DFT results

PET-OMat-S (machine-learned potential) run on FeCo2 (C2/m), (001) surface, 7.9 Å film finished: surface energy = 2.68 J/m2